Within DFT (r2SCAN), Y3Ni2Ge3 in Cmcm is found to have a plasma energy of 2.7 eV, a root mean square Fermi speed of 0.42 ×10⁶ m/s, a states of both spins at Fermi level of 0.30 per eV per atom, an electron phonon coupling lambda of 0.28, a transport electron phonon coupling of 0.29 and a phonon energy below which half of the transport coupling lies of 15 meV.

Ba2Mg16Al in R3m, no. 160 was studied in DFT (r2SCAN), where its plasma energy equals 2.9 eV, its root mean square Fermi speed equals 0.44 ×10⁶ m/s, its coupling weighted logarithmic mean phonon energy equals 16 meV, its coupling weighted root mean square phonon energy equals 20 meV, its lambda times mean square phonon energy equals 110 meV² and its phonon energy below which half of lambda lies equals 17 meV.

Within DFT (r2SCAN), antiperovskite SrPt3P is found to have a plasma energy of 3.7 eV, a root mean square Fermi speed of 0.47 ×10⁶ m/s, a coupling weighted logarithmic mean phonon energy of 3.5 meV, a coupling weighted root mean square phonon energy of 6.3 meV, a lambda times mean square phonon energy of 160 meV² and a phonon energy below which half of lambda lies of 2.9 meV.

Zr5C4N in R-3m, no. 166 was studied in DFT (r2SCAN), where its plasma energy equals 3.9 eV, its root mean square Fermi speed equals 0.66 ×10⁶ m/s, its states of both spins at Fermi level equals 0.17 per eV per atom, its electron phonon coupling lambda equals 0.37, its transport electron phonon coupling equals 0.41 and its phonon energy below which half of the transport coupling lies equals 54 meV.

Sc4GeTe3 in Cmmm, no. 65 was studied in PBEsol + spin-orbit coupling, where its plasma energy (a) equals 3.2 eV, its plasma energy (b) equals 3.3 eV and its plasma energy (c) equals 3.7 eV.

HfTi2O in Cmmm, no. 65 was studied in DFT (r2SCAN), where its plasma energy (a) equals 4.5 eV, its plasma energy (b) equals 3.5 eV and its plasma energy (c) equals 3.4 eV.

Within DFT (r2SCAN), Pt5AgSi in P4/mmm, no. 123 is found to have a plasma energy of 6.1 eV, a root mean square Fermi speed of 0.56 ×10⁶ m/s, a states of both spins at Fermi level of 0.70 per eV per atom, an electron phonon coupling lambda of 0.43, a transport electron phonon coupling of 0.42 and a phonon energy below which half of the transport coupling lies of 11 meV.

Ca2PdPt2 in Immm, no. 71 was studied in PBEsol + spin-orbit coupling, where its plasma energy equals 3.3 eV, its root mean square Fermi speed equals 0.50 ×10⁶ m/s, its states of both spins at Fermi level equals 0.35 per eV per atom, its electron phonon coupling lambda equals 0.20, its transport electron phonon coupling equals 0.18 and its phonon energy below which half of the transport coupling lies equals 11 meV.

Within DFT (r2SCAN), SmMgPd in P-62m, no. 189 is found to have a plasma energy (a) of 3.0 eV and a plasma energy (c) of 3.9 eV.

Nb7Ru in I4/mmm was studied in DFT (r2SCAN), where its plasma energy equals 6.6 eV, its root mean square Fermi speed equals 0.59 ×10⁶ m/s, its coupling weighted logarithmic mean phonon energy equals 18 meV, its coupling weighted root mean square phonon energy equals 21 meV, its lambda times mean square phonon energy equals 210 meV² and its phonon energy below which half of lambda lies equals 20 meV.

Sc3Cu4Ge2Si2 in Immm, no. 71 was studied in DFT (r2SCAN), where its plasma energy (a) equals 3.7 eV, its plasma energy (b) equals 3.2 eV and its plasma energy (c) equals 2.4 eV.

Within PBEsol + spin-orbit coupling, Ti4WIr3 in I4/mmm, no. 139 is found to have a plasma energy (a) of 3.9 eV and a plasma energy (c) of 2.5 eV.